r²SCAN predicts that Mn₃Ir₅ (Cmmm) has a magnetisation of 0.22 T and a spin polarisation at Fermi level of 49 %.
r²SCAN predicts that Mo₆Fe₃PtN₂ (P2₁) has a magnetisation of 0.60 T and a spin polarisation at Fermi level of -40 %.
r²SCAN gives NiPS (P2₁3) a magnetisation of 0.15 T and a spin polarisation at Fermi level of -45 %.
r²SCAN predicts that LiBa3Pu2O9 (Cm) has a magnetisation of 0.050 T.
r²SCAN gives Co₅Pt₇ (Cm) a magnetisation of 0.89 T and a spin polarisation at Fermi level of -42 %.
r2SCAN+U gives BaV3(BO3)4 (P1) a magnetisation of 0.28 T.
r²SCAN gives K2NiF4-type Ba₂RuO₄ (I4/mmm) a magnetisation of 0.22 T and a spin polarisation at Fermi level of -92 %.
r2SCAN+U+rVV10 gives CrNpCl₆ (C2/m) a magnetisation of 0.40 T.
r²SCAN predicts that Li4Mn3NbS8 (R-3m) has a magnetisation of 0.60 T and a spin polarisation at Fermi level of 100 %.
r²SCAN predicts that Mn₂Ni₉Al (P4/mmm) has a magnetisation of 1.04 T and a spin polarisation at Fermi level of -22 %.
r2SCAN+U gives TlCr₂HfO₈ (P2/c) a magnetisation of 0.057 T and a spin polarisation at Fermi level of 100 %.
r2SCAN+U gives AgBiCuO₄ (Imma) a magnetisation of 0.12 T and a spin polarisation at Fermi level of -6 %.